ScAlN2 in R-3m, -2.4% biaxial strain in the (0001) plane by SevenNet-l3i5 (machine-learned potential) → E(ε) − E(0) 17.80 meV/atom, mean biaxial stress (tension positive) -12.43 GPa
iridium, +2.4% [001] uniaxial strain by PET-MAD-S 1.6 (machine-learned potential) → E(ε) − E(0) 9.466 meV/atom, uniaxial tensile stress (negative in compression) 9.027 GPa
rubidium azide in P4/mmm, No. 123, +3% (100) biaxial strain by PET-MAD-S 1.6 (machine-learned potential) → E(ε) − E(0) 5.990 meV/atom, mean biaxial stress (tension positive) 1.532 GPa
Mg2Si in Fm-3m, -2.25% biaxial strain in the (001) plane by r²SCAN → E(ε) − E(0) 10.07 meV/atom, mean biaxial stress (tension positive) -3.519 GPa
antifluorite sodium telluride, -1% [001] uniaxial strain by PET-OMat-S (machine-learned potential) → E(ε) − E(0) 0.219 meV/atom, uniaxial tensile stress (negative in compression) -0.218 GPa
rhombohedral antimony in R-3m, No. 166, -0.75% (10-10) biaxial strain by PET-MAD-S 1.6 (machine-learned potential) → E(ε) − E(0) 0.543 meV/atom, mean biaxial stress (tension positive) -0.412 GPa
antifluorite potassium telluride, +2% equibiaxial strain in (001), other strain components zero by PBE+D3 → E(ε) − E(0) 2.749 meV/atom, mean biaxial stress (tension positive) 0.537 GPa
orthorhombic iron disulfide, under uniaxial strain of +3% in the [001] direction, other dimensions fixed by LDA → E(ε) − E(0) 12.52 meV/atom, uniaxial tensile stress (negative in compression) 10.11 GPa
hcp Re in P63/mmc, -1.2% biaxial strain in the (0001) plane by PET-MAD-S 1.6 (machine-learned potential) → E(ε) − E(0) 7.009 meV/atom, mean biaxial stress (tension positive) -6.426 GPa
ordered Sn0.5Ge0.5 in F-43m, No. 216, +1.5% (001) biaxial strain by GFN1-xTB (tight binding) → E(ε) − E(0) 2.728 meV/atom, mean biaxial stress (tension positive) 1.012 GPa
SrMg2Sb2 in P-3m1, No. 164, +2% (0001) biaxial strain by WC → E(ε) − E(0) 6.396 meV/atom, mean biaxial stress (tension positive) 1.679 GPa
CuAu-ordered GaP0.5As0.5, +2.25% equibiaxial strain in (001), other strain components zero by r²SCAN → E(ε) − E(0) 12.15 meV/atom, mean biaxial stress (tension positive) 3.816 GPa